When N_O in a-InGaZnO4 (first coordination shell of the O site before defect formation: Ga 1.90 Å, Zn 2.13 Å, In 2.18 Å, In 2.25 Å) is calculated with DD-PBE0 (remark: a learned potential made the glass; not checked against measurements, and a related check on crystals missed; one site in one model), the reaction energy of filling the O vacancy (negative if favourable) (from ½N2, charge 0 when empty and -1 when filled, Fermi level at the conduction band minimum) is -0.39 eV and the reaction energy of filling the O vacancy (negative if favourable) (from ½N2, charge +2 when empty and -1 when filled, Fermi level at the conduction band minimum) is -1.27 eV.
We ran r²SCAN ΔSCF on r²SCAN+rVV10 geometries on a C atom (in C2H6NSi; bonded to 3 H and N) of the adsorbed product of the step O-SiH(NMe2)2* → O-SiH(NMeCH2)* + HNMe2 (earlier: SiH(NMe2)3 binds at O-H and loses NMe2 as HNMe2) on amorphous SiO2 with a surface OH density of 4.1 nm⁻² (coverage = 0.69/nm2) (remark: its lab check passed, but had no case like this; one small patch, and a learned potential made the glass; the surface is metastable, as it has a lower form; the product may have lower forms) and found that its core-level C 1s binding energy (from the vacuum level of the adsorbate-free surface, calibrated to one measured line) is 291.38 eV.